Computed values

compound & space group & case & functional & result \\
\hline
HfZr2N3 & P-3m1 & - & PET-OMat-S (machine-learned potential) & c44 161.9 GPa; VRH Poisson's ratio 0.268; longitudinal wave velocity of the polycrystalline aggregate 6.685 km/s; S-wave velocity of the polycrystalline material 3.762 km/s; Debye temperature from elastic wave velocities 544.6 K \\
Bi2SbTe3 & P3m1 & +1% biaxial strain in the (0001) plane & PBE+D3(BJ) & a 4.423 Å; c-axis lattice parameter 23.40 Å; density ρ 7.727 g/cm^3; avg. NN distance rNN 3.084 Å; shortest bond length from Bi to its first coordination sphere 3.066 Å; maximum distance from Bi to its first-shell neighbors 3.472 Å \\
K3Ta2NbO9 & P4/mmm & - & SevenNet-l3i5 (machine-learned potential) & formation energy per atom -2.59 eV per atom \\
Y3Pd4 & R-3 & at 4 GPa & DFT-PBE & V/N 20.1 Å³ per atom \\
MgHgZnS3 & P3m1 & -2.4% biaxial strain in the (0001) plane & DFT-PBEsol & a 3.875 Å; c-axis lattice parameter 10.01 Å; density ρ 4.929 g/cm^3; avg. NN distance rNN 2.384 Å; shortest bond length from Mg to its first coordination sphere 2.410 Å; maximum distance from Mg to its first-shell neighbors 2.427 Å \\
InBAsSb & Pmm2 & -1% biaxial strain in the (001) plane & DFT-PBEsol & maximum distance from B to its first-shell neighbors 2.055 Å; lattice strain Δd/d0 of the (001) planes 1.094 % \\
Ag3CuCo2Sn2 & Amm2 & - & DFT-PBE & spin polarisation in the vicinity of the Fermi level -47.22 %; maximum local spin moment 1.270 μB \\
KInOS & Pmm2 & - & MACE-MPA-0 (machine-learned potential) & V/N 24.7 Å³ per atom \\